Al3CuNi [P3m1] was studied in DFT-LDA, where its density of states N(E) averaged over approximately E_F ± 0.2 eV equals 0.198 states/eV per atom.

AuS [P63mc] was studied in GGA-PBEsol, where its density of states N(E) averaged over approximately E_F ± 0.2 eV equals 0.697 states/eV per atom and its avg. Fermi velocity v_F equals 4.652 10⁵ m/s.

BaN2 [C2/c] was studied in optB88-vdW, where its density of states N(E) averaged over approximately E_F ± 0.2 eV equals 0.506 states/eV per atom.

Ti3CN2 [P-3m1] was studied in optB88-vdW, where its density of states N(E) averaged over approximately E_F ± 0.2 eV equals 0.394 states/eV per atom.

Within r²SCAN, the (100) Ni3Nb surface [Pmmn] (film thickness 6.4 Å) is found to have a density of states N(E) averaged over approximately E_F ± 0.2 eV of 0.473 states/eV per atom.

Within WC, the (001) Ta2HfSi6 surface [C222] (film thickness 13.3 Å) is found to have a density of states N(E) averaged over approximately E_F ± 0.2 eV of 0.436 states/eV per atom.

Within GGA-PBE, the (001) bcc iron surface [Im-3m] (film thickness 4.2 Å) is found to have a density of states N(E) averaged over approximately E_F ± 0.2 eV of 1.171 states/eV per atom, a spin polarization near E_F of -70.86 % and a highest spin moment of any atom of 3.070 Bohr magnetons.

Within DFT-LDA, the (010) WNb surface [Cmme] (film thickness 6.9 Å) is found to have a density of states N(E) averaged over approximately E_F ± 0.2 eV of 0.999 states/eV per atom.